{"formula": "TiSnS4", "sg": "P2/m", "xc": "SCAN", "density of states within about 0.2 eV of the Fermi level [states/eV per atom]": 0.091}